First-principles data

[r²SCAN] ordered Ti0.5Zr0.5C [No. 166]: density of states within about 0.2 eV of the Fermi level = 0.132 states/eV per atom
[GGA-PBE] Co-Ni-In compound CoNiIn [No. 156]: density of states within about 0.2 eV of the Fermi level = 0.956 states/eV per atom, spin polarisation near the Fermi level = -45.31 %, largest spin moment on one atom = 1.078 μB